Simulation summary

| formula | symmetry | system | theory | remark | result | expt. |
|---|---|---|---|---|---|---|
| orthorhombic GaB2As2Sb | Imm2 | - | PET-OMAD-S (machine-learned potential) | - | heat of formation 0.13 eV atom⁻¹ | - |
| cubic ZnCuTiMg | F-43m | at 15 GPa | r2SCAN | - | minimum optical phonon frequency ω_min at the Γ point (imaginary modes negative) 160.4 cm⁻¹ | - |
| Sc2Se3 | R-3m | - | r2SCAN+rVV10 | - | cell volume per atom 24.3 Å^3/atom | - |
| rhombohedral KAsTe2 | R3m | - | PET-OMAD-S (machine-learned potential) | - | heat of formation -0.39 eV atom⁻¹ | - |
| Cs2RuClBr5 | I4mm | - | PBEsol | - | average DOS within approximately ±0.2 eV of the Fermi level 0.695 states/eV per atom; DOS spin polarization near EF -99.95 %; maximum atom-resolved spin moment 1.297 Bohr magnetons | - |
| rhombohedral SnNi3Ca2 | R-3m | - | HISS+SOC | - | theoretical E_gap 0.00 eV | - |
| tetragonal ZnLiZrSc | P4mm | - | HSE06 | - | average DOS within approximately ±0.2 eV of the Fermi level 0.545 states/eV per atom; mean magnitude of the group velocity on the Fermi surface 1.907 10⁵ m/s | - |
| ZrCoGe2 | P4/nmm | - | r2SCAN | - | cell volume per atom 16.0 Å^3/atom | - |
| rhombohedral Al2PSb | R3m | at 1 GPa | PBEsol | - | cell volume per atom 24.2 Å^3/atom | - |
| hexagonal Ni3SbSn2 | P6/mmm | - | N12 | - | average DOS within approximately ±0.2 eV of the Fermi level 0.620 states/eV per atom | - |
| Mg4ZnCd3Hg4 | P-43m | - | PET-OMAD-S (machine-learned potential) | without LO-TO splitting | highest-frequency Γ mode without LO–TO splitting 211 cm⁻¹ | - |
| cubic InFe2Sc | Fm-3m | - | r2SCAN | doubtful | heat of formation 0.08 eV atom⁻¹ | - |
| cubic CuNbTaHf | F-43m | in the HfTaNbIr lattice | PBEsol | - | λe-ph 0.468; electronic MFP λe (T = 300 K) 4.168 nm | - |
| rhombohedral GeSi5C6 | R3 | - | HSE06 | - | theoretical minimum direct band gap 3.559 eV | - |
| defect chalcopyrite Ga2MnSe4 | - | biaxially strained by -2.4% in the (001) plane | r2SCAN | - | net spin moment 0.71 μ_B/atom | - |
| In2Ga2SbAs3 | R3m | - | PET-OMat-S (machine-learned potential) | - | minimum optical phonon frequency ω_min at the Γ point (imaginary modes negative) 33.26 cm⁻¹; average lattice thermal conductivity at 300 K 11.92 W/(m K); lattice thermal conductivity perpendicular to the c axis at 300 K 12.83 W/(m K); average lattice thermal conductivity of the isotopically pure crystal at 300 K 11.99 W/(m K) | - |
| MgSeO4 | Cmcm | on the lattice of MgMoO4 | r2SCAN | - | average nearest-neighbor distance ⟨dNN⟩ 1.718 Å; ⟨dNN⟩ (Se site, 4-fold coordination) 1.656 Å | - |
| tetragonal Al2GaScN4 | P-42m | ε_[001] = -3%, uniaxial | MACE-MPA-0 (machine-learned potential) | - | cell volume per atom 11.8 Å^3/atom | - |
| cubic Nb3HfC4 | Pm-3m | - | PET-OMat-S (machine-learned potential) | - | GH 162.8 GPa; Young's modulus (Voigt–Reuss–Hill average) 406.7 GPa; C11 561.8 GPa; C12 125.1 GPa; C44 133.5 GPa; Poisson's ratio (Voigt–Reuss–Hill average) 0.249 | - |
| Rb2AuH | R-3m | - | HSE06 | - | theoretical E_gap 2.93 eV | - |
| orthorhombic TiSe2 | Pbcn | - | PET-OMAD-S (machine-learned potential) | without LO-TO splitting | highest-frequency Γ mode without LO–TO splitting 311 cm⁻¹ | - |
| trigonal ZnCoSr2O2Se2 | P3m1 | ε_[11-20] = -0.5%, uniaxial | PBEsol | not the ground state | ΔE vs. the undeformed cell 0.110 meV/atom; σ_uniaxial (tensile > 0) -0.356 GPa | - |
| monoclinic HgAu2GeS2Se2 | C2 | - | r2SCAN | - | ⟨dNN⟩ (Au site, 4-fold coordination) 2.718 Å | - |
| wurtzite CdS | P63mc | -2% uniaxial strain along [0001] | PBEsol | - | minimum optical phonon frequency ω_min at the Γ point (imaginary modes negative) 40.83 cm⁻¹; average lattice thermal conductivity at 300 K 13.61 W/(m K); lattice thermal conductivity perpendicular to the c axis at 300 K 13.79 W/(m K); c-axis lattice thermal conductivity at 300 K 13.26 W/(m K); average lattice thermal conductivity of the isotopically pure crystal at 300 K 14.30 W/(m K) | unstrained CdS (P63mc): thermal conductivity = 0.16 W/(cm K) (283 K); unstrained CdS (greenockite, P63mc): thermal conductivity = 14 W/(m K) (in the basal plane), thermal conductivity = 16 W/(m K) (along c) |
| rhombohedral Zn3BeS4 | R3m | ε_[1-100] = +2.4%, uniaxial | HSE06 | - | theoretical E_gap 3.72 eV | - |
| Mg2AlBiO6 | R3 | - | r2SCAN | - | minimum optical phonon frequency ω_min at the Γ point (imaginary modes negative) 188.4 cm⁻¹; one-third of the trace of the high-frequency dielectric tensor 4.001; orientationally averaged refractive index in the long-wavelength limit 2.000; refractive index difference ne − no -0.146 | - |
| tetragonal Al5CoTaTi | P4/mmm | in the TiTaNbAl5 lattice | r2SCAN+rVV10 | - | average DOS within approximately ±0.2 eV of the Fermi level 0.483 states/eV per atom; DOS spin polarization near EF -12.33 %; maximum atom-resolved spin moment 2.127 Bohr magnetons | - |
| monoclinic InNa2Gd3S6 | C2/m | - | B3PW91 | - | theoretical E_gap 1.85 eV | - |
| tetragonal Co3MoTi4 | P4/mmm | - | MS0 | - | theoretical E_gap 0.00 eV | - |
| NaGaH | R-3m | - | MACE-MPA-0 (machine-learned potential) | - | compression modulus 30 GPa | - |
| PbCd2SeTe2 | Cm | -1.5% uniaxial strain along [010] | HSE06 | - | theoretical E_gap 1.78 eV | - |
| wurtzite AlSb | P63mc | - | r2SCAN+D3(BJ) | doubtful: it includes the strain energy of another functional's geometry | energy difference ΔE with respect to the zincblende phase 8.40 meV/atom | - |